KPdSb$_2$ in R3m / r2SCAN+rVV10 / ε$_2$ at 0.5 eV excluding the intraband (Drude) term: 16 / ε$_2$ at 0.75 eV excluding the intraband (Drude) term: 11 / ε$_2$ at 1 eV excluding the intraband (Drude) term: 8.8 / ε$_2$ at 1.25 eV excluding the intraband (Drude) term: 13 / ε$_2$ at 1.5 eV excluding the intraband (Drude) term: 15 / ε$_2$ at 2 eV excluding the intraband (Drude) term: 15
La6P3TeS2 in C2/m / r2SCAN+rVV10 / ε$_2$ at 0.5 eV excluding the intraband (Drude) term: 11 / ε$_2$ at 0.75 eV excluding the intraband (Drude) term: 4.4 / ε$_2$ at 1 eV excluding the intraband (Drude) term: 2.0 / ε$_2$ at 1.25 eV excluding the intraband (Drude) term: 0.97 / ε$_2$ at 1.5 eV excluding the intraband (Drude) term: 0.60 / ε$_2$ at 2 eV excluding the intraband (Drude) term: 0.91